DFT results

| Formula | Space group | Functional | Unscreened free-electron (Drude) plasma energy [eV] | Lowest unscreened intraband plasma energy over electric-field directions [eV] | Lowest plasmon excitation energy [eV] | Solar-weighted absorptance of an optically thick sample [%] | T_vis of a 10 nm film [%] | Bandwidth of hyperbolic dispersion [eV] |
|---|---|---|---|---|---|---|---|---|
| cerium osmium silicide CeOs2Si2 | I4/mmm, No. 139 | DFT (r2SCAN) | 3.30 | 2.91 | 17.48 | 48 | 32 | 0.00 |